Simulation summary

r²SCAN run on GaTi2TaO8 [Pmmm] finished: calculated density = 6.14 g/cm3, energy above the lowest-energy combination of other phases = 55 meV atom⁻¹, E_coh per atom = 6.53 eV per atom
r²SCAN run on TlAl(SO4)2 [P-3m1] finished: magnetic moment = 0.00 μB/atom
r²SCAN+rVV10 run on RbLuOF2 [P4/mmm] finished: calculated Eg = 3.53 eV
r²SCAN run on CsMgH3 [Pm-3m] finished: calculated density = 3.49 g/cm3, energy above the lowest-energy combination of other phases = 56 meV atom⁻¹, E_coh per atom = 2.16 eV per atom
r²SCAN+rVV10 run on NiMnI [P4/nmm] finished: maximum magnetic moment on an individual atom = 4.02 Bohr magnetons, magnetic polarization J = 0.00 T, abs((N_↑ − N_↓)/(N_↑ + N_↓)) at EF = 0.0 %, energy change from FM to the most stable non-FM ordering = -63 meV per magnetic atom
r²SCAN run on Pt4B3 [C2/m] finished: shear modulus G = 57.1 GPa, tensile modulus = 160 GPa
r²SCAN run on Pd6Au2B [P-3m1] finished: calculated density = 13.02 g/cm3, energy above the lowest-energy combination of other phases = -29 meV atom⁻¹, E_coh per atom = 4.39 eV per atom, density of states at the Fermi energy = 0.30 per eV per atom
optB86b-vdW run on AgAuI4 [P2_1/c] finished: formation enthalpy = -0.09 eV per atom
r²SCAN+U run on CoHfF6 [R-3] finished: formation enthalpy = -3.43 eV per atom
r²SCAN run on LiRh6B [R-3] finished: formation enthalpy = -0.11 eV per atom
r²SCAN+rVV10 run on SnGeTe2 [Pm] finished: formation enthalpy = -0.14 eV per atom
r²SCAN run on NbCuAlH [P4/nmm] finished: calculated density = 6.66 g/cm3, E_coh per atom = 4.32 eV per atom, density of states at the Fermi energy = 0.10 per eV per atom